Simulation summary

Si₃₆N₂₂C₂₈H₅₄ model of a-SiCN:H at 39 at% H, one N2 molecule / transition-state theory on rev-vdW-DF2 on r²SCAN+rVV10 geometries (remark: not checked against measurements; the glass is a bond-switching model; uncertain by an order of magnitude or more; a real film may be far more permeable; in some cells the top is approximate, as no saddle converged, or a lower path may be missing) / log10 permeability in mol/(m s Pa) at 25 °C (dilute-gas limit, median of 5 cells) -25.5 / log10 permeability in mol/(m s Pa) at 200 °C (dilute-gas limit, median of 5 cells) -21.6 / log10 permeability in mol/(m s Pa) at 400 °C (dilute-gas limit, median of 5 cells) -19.5
BH* dissociation to B* and H* on the Ru(101̄5) surface / harmonic transition-state theory on rev-vdW-DF2 (remark: this method missed its lab check on barriers) / log10(k1/s⁻¹), forward step, T = 200 °C 11.4 / log10(k1/s⁻¹), forward step, T = 300 °C 11.7 / log10(k1/s⁻¹), forward step, T = 400 °C 11.9 / log10(k_rev/s⁻¹) at 300 °C, per site at unit coverages 9.5
β-Si3N4 (P63/m), C on Si's site next to a vacancy of N, charge -2, spin 1/2, on the N site with 3 Si at a mean 1.74 Å, about C1 symmetry, nucleus: N with 1 C at 1.45 Å and 2 Si at 1.72 to 1.75 Å, 1.45 Å from the atom with the most spin / DD-PBE0 on HSE06 geometries / isotropic hyperfine parameter A_iso of ¹⁴N 0.59 MHz / b(¹⁴N) in A∥ = a + 2b 1.44 MHz / quadrupolar coupling constant CQ for nitrogen-14 -3.46 MHz / spin-up minus spin-down electron count in the atom's Voronoi cell 0.035 electrons
Si-N bond breaking by 2 HF (aqueous, Si3N4 cluster model Si(NH₂)₃-N(SiH₃)₂), extra explicit H2O: 3, etchant: 1 mol/L, preassociated, mechanism: associative / LC-ωPBE-D3(BJ)/SMD//B3LYP-D4 (remark: this method missed its lab check) / relative Gibbs energy of intermediate 3 (adduct, 25 °C, separated reactants = 0) -99.0 kJ mol⁻¹ / Gibbs free energy of the fourth transition state (2 H transfers) relative to the separated reactants at 25 °C -23.4 kJ mol⁻¹ / ΔG for forming the fourth intermediate, an adduct, from the isolated reactants at 25 °C -33.2 kJ mol⁻¹ / Gibbs energy at 25 °C of the fifth transition state, in which the silicon–nitrogen bond breaks, measured from the separate reactants -23.8 kJ mol⁻¹ / Gibbs free energy of the product complex relative to the separated reactants at 25 °C -107.3 kJ mol⁻¹
dried amorphous SiO2, with strained, exposed Si and 1.4 free OH per nm², tetrakis(dimethylamido)hafnium adsorbed on a full inhibitor layer of butanethiol (bound by BuSH → C4H9S* + H*; 0.7 per nm²), 1.45 nm² cell / transition-state theory on ωB97M-V//r²SCAN+rVV10 (remark: not checked against measurements; one patch of a glass that a learned potential made; the slab has a lower form; with estimated vibrations) / activation energy of non-dissociative desorption at 250 °C (Arrhenius) 2.12 eV / log10 of the molecular desorption rate constant in s⁻¹ at 150 °C -0.9 / log10 of the molecular desorption rate constant in s⁻¹ at 250 °C 4.0 / log10 of the molecular desorption rate constant in s⁻¹ at 350 °C 7.3
Sb adatom on a freestanding 1T-phase SnS₂ monolayer / r²SCAN+rVV10+SOC (remark: such values missed their lab check) / ε(2+/1+) − Ev 0.29 eV / Ec − ε(2+/1+) 1.67 eV / position of the +2/+1 defect transition level relative to E_vac -6.82 eV
gas-phase dissociative electron attachment e⁻ + SiH3(OtBu) → SiH3 + OtBu⁻ / PBE0-D3(BJ)//ωB97X-D3(BJ) (remark: not checked against measurements) / thermochemical threshold Eth(0 K) 2.81 eV
fragmentation of an isolated CHF₂CF₂ molecule into CHF₂⁻ and CF₂ upon electron attachment, parent molecule: 1,1,2,2-tetrafluoroethyl radical / CCSD(T)//ωB97X-D3(BJ) (remark: not checked against measurements) / thermochemical threshold Eth(0 K) 1.56 eV
the aqueous cleavage of the Si-C bond of SiF3-CH2SiH3 (a cluster model of SiC or SiCO) by HF2⁻, 3 further explicit waters, etchant at 1 mol/L, associative path / B3LYP-D4/C-PCM (remark: this method missed its lab check) / ΔG at 25 °C from the lower to the upper of the two points defining the ωB97M-V barrier 129.7 kJ mol⁻¹
a 2-atom Rh cluster on Ge(100)-(2×1), with one H on each dimer atom, lowest form found, including any reaction with the surface / r²SCAN+rVV10 (remark: this method missed its lab check; may include a change of the surface itself; it reacts with the surface, and a lower structure may well be missing) / energy gain per atom on clustering of isolated adatoms (positive if clustering is favorable) 0.66 eV / energy per atom above the bulk-metal reference 1.22 eV / Eb = (E_slab + n E_atom − E_cluster/slab)/n 4.56 eV
interstitial H in amorphous Ga-Zn oxide (Ga:Zn = 2:1), 168-atom sample no. 6, Fermi level at the conduction band minimum, against ½H2 / HISS (remark: a learned potential made the glass; not checked against measurements) / formation energy of the energetically most favourable site, charge +1 0.15 eV / formation energy at the most stable site in charge state -1 (hydride only at charge -1) 0.04 eV
clean TiN(100) surface, ordered monolayer of the thiol C2H6S (R-SH → RS* + ½ H2, R = ethyl), 3.74 molecules per square nanometre, with 1 in the computational cell / optB88-vdW on rev-vdW-DF2 geometries (remark: not checked against measurements; noisy by about 0.05 eV) / substrate work function before coating 3.20 eV
outdiffusion of fluorine at the TaSi₂(101̄2) surface with Si termination, 1.0 F/nm², most stable site at 2.15–4.3 Å depth → most stable site at depth ≤ 2.15 Å / r²SCAN+rVV10 + harmonic transition-state theory on rescaled rev-vdW-DF2 geometries and vibrations (remark: not checked against measurements; a host atom moved far off its site; the saddle leads to a state with a displaced host atom) / lg(k/s⁻¹) at 200 °C 4.5 / lg(k/s⁻¹) at 300 °C 5.9 / lg(k/s⁻¹) at 400 °C 6.9
5-layer stack of BN in Ab Ca Ac Ba Ab stacking, registry given bottom first, anions in caps / HSE06 on r²SCAN+rVV10 geometries (remark: not checked against measurements) / ⟨φ⟩_2 − ⟨φ⟩_1 (layer averages of the electrostatic potential at the atoms, numbered from the lowest layer) -89.1 mV / ⟨φ⟩_3 − ⟨φ⟩_2 (layer averages of the electrostatic potential at the atoms, numbered from the lowest layer) -3.8 mV / ⟨φ⟩_4 − ⟨φ⟩_3 (layer averages of the electrostatic potential at the atoms, numbered from the lowest layer) -115.1 mV / ⟨φ⟩_5 − ⟨φ⟩_4 (layer averages of the electrostatic potential at the atoms, numbered from the lowest layer) -23.2 mV
Si₃N₄ with an overlayer of SiO₂ (model 2), N atom (bonded to 3 Si at 1.62 to 1.75 Å; 1.6 Å from the defect's centre; 6.2 Å into the amorphous Si3N4 from the interface) at a Si dangling bond (backed by three N) (charge +1; 6.4 Å into the amorphous Si3N4 from the interface) in a stack / HSE06 ΔSCF (remark: atoms' shifts narrowly missed their lab check; one small model of the interface) / N 1s chemical shift relative to the same atom in the absence of the defect 1.18 eV
gaseous Ti(NEtMe)⁻, triplet, anion of: (ethylmethylamido)titanium / ωB97X-D3(BJ) / net Hirshfeld charge on the Ti atom -0.55 e / net Hirshfeld charge on the ethylmethylamide ligand -0.45 e / unpaired spin population on titanium from Hirshfeld analysis 1.96 / Hirshfeld spin population on the NEtMe ligand 0.04
(012) twin boundary in monoclinic ZrO₂ / DFT-r2SCAN (remark: a lower structure may exist; may depend on the cell's size) / closest O-O contact distance 2.49 Å / shortest oxygen-zirconium distance 1.92 Å / closest Zr-Zr contact distance 3.21 Å
amorphous InGaZnO4 of low density (4.75 g/cm³), Zn atom (bonded to 4 O at 1.90 to 2.01 Å), defect-free, quenched sample 8 / HSE06 on r²SCAN geometries (remark: such values missed their lab check; a learned potential made the glass) / ⁶⁷Zn quadrupole coupling C_Q (eQV_zz/h) -13.2 MHz
polar orthorhombic (Pca21) Hf0.5Zr0.5O2 with Ce on 6.25% of the cation sites, (111) film at +1% biaxial strain, one quasi-random Hf15Zr15Ce2O64 cell, uniform polarization reversal through the tetragonal structure / r²SCAN+rVV10 (remark: this method missed its lab check; real films switch at far lower fields) / forward intrinsic coercive field (maximum-slope estimate from the switching path) 11.6 MV/cm / ideal coercive field from the steepest point of the switching energy profile, backward 11.3 MV/cm
gas-phase reaction AlF3(OMe2) → AlF3 + Me2O / a collision-limit estimate on CCSD(T)//PBE0-D3(BJ) (remark: not checked against measurements) / log10 of the upper-bound first-order rate constant (s⁻¹) in the high-pressure limit at 200 °C 1.1 / log10 of the upper-bound first-order rate constant (s⁻¹) in the high-pressure limit at 300 °C 4.0 / log10 of the upper-bound first-order rate constant (s⁻¹) in the high-pressure limit at 400 °C 6.0
electron-attachment-induced cleavage of vapor-phase ReOCl₂ into neutral ReCl₂ and the atomic oxygen anion / PBE0-D3(BJ)//ωB97X-D3(BJ) (remark: not checked against measurements) / thermochemical threshold Eth(0 K) 4.91 eV
a-Ga-Zn-O (cation ratio Ga:Zn = 1:5), Ga atom (bonded to 4 O; 2.97 Å from the defect) at an O vacancy holding one H (charge +1; as H on metal; the missing O was bonded to 4 Zn; nearest metals Zn at 1.7 Å, Zn at 2.1 Å, Zn at 2.7 Å, Zn at 2.7 Å and Ga at 3.2 Å) / DFT-r2SCAN (remark: not checked against measurements; a learned potential made the glass; without the cell's charged background, about 0.2 eV higher per unit of positive charge; with the core hole its sign may differ) / ΔEB(Ga 1s, initial state) with respect to the pristine-film Ga average -0.32 eV / initial-state ΔBE(Ga 1s) vs. the same atom without the defect -0.01 eV
TiAl₃ (I4/mmm, No. 139), bound F–vacancy pair, with the vacancy on the Al site,, symmetry-distinct Al site of lowest energy, 2 F–Ti and 2 F–Al contacts / DFT-r2SCAN / smallest ħω of the three localized F modes in a rigid host lattice 20 meV / second-lowest of the three local vibrational mode energies of F (host atoms fixed) 27 meV / highest vibrational mode energy ħω of F (host atoms fixed) 31 meV
the gas-phase reaction SiH3Br → SiH3 + Br / a collision-limit estimate on ωB97M(2)//PBE0-D3(BJ) with Lindemann falloff (remark: not checked against measurements) / lg(k_upper / s⁻¹) at 300 °C, 100 Pa of N₂ -21.0